- Sc3Cu4Ge4 (Immm): OFR2 near-Fermi-level density of states (DOS, window half-width ≈ 0.4 eV) 0.256 states/eV per atom
- Ga<sub>7</sub>P<sub>3</sub>As<sub>4</sub> (R3m), neutral vacant gallium site (site 5 of 7), 42-atom supercell: LDA (remark: doubtful) total spin magnetic moment of the cell 0.001 μB, largest local magnetic moment (spin contribution) 0.000 μB
- AlAg<sub>2</sub>Y (Fm-3m), gold on the silver site, 1 of 32 replaced: r²SCAN a 6.803 angstrom, average nearest-neighbor distance at the 8-coordinate dopant site 2.920 angstrom, volumetric strain based on volume per atom 0.009 %
- ScAlTa2O8 (Cmmm): PBEsol incompressibility 211 GPa
- Al<sub>3</sub>In<sub>2</sub>P<sub>3</sub>Sb<sub>2</sub> (R3m), (11-20) surface, film 4.2 angstroms in thickness: r²SCAN CBM depth below vacuum 3.6 eV
- FePtO<sub>2</sub> (R-3m), (11-20) surface, film 6.9 angstroms in thickness: r²SCAN average nearest-neighbor distance ⟨d<sub>NN</sub>⟩ 1.957 angstrom, geometric slab thickness excluding atomic radii 5.776 angstrom, closest atom–atom distance 1.887 angstrom
- AlPt<sub>2</sub> (Pnma), (100) surface, film 10.8 angstroms in thickness: LDA calculated bandgap energy 0.0 eV
- SnAg<sub>2</sub>Se<sub>3</sub> (Cm), neutral vacant selenium site (next to 2 Ag and 2 Sn), 36-atom simulation cell, with respect to the elemental phases: PET-MAD-S 1.6 (machine-learned potential) formation energy E<sub>f</sub> 1.6 eV
- AlPd<sub>2</sub>ScSr (I-4m2), (100) surface, film 4.3 angstroms in thickness: HSE06 calculated bandgap energy 0.0 eV
- CoIrW<sub>2</sub> (P4/mmm), neutral vacant iridium site, 32-atom supercell: r²SCAN near-Fermi-level density of states (DOS, window half-width ≈ 0.4 eV) 0.676 states/eV per atom
- CrScNa<sub>2</sub>O<sub>4</sub> (P2/m), cobalt on the chromium site, 1 of 4 replaced: EV93 (remark: doubtful: the moment doesn't fit the electron count, so bands are partly filled on this k-mesh) calculated largest energy gap near the Fermi level 1.251 eV, calculated energy gap between occupied and unoccupied states 0.000 eV
- Cu3SbTe2Se2 (C2): HSE06 calculated bandgap energy 0.0 eV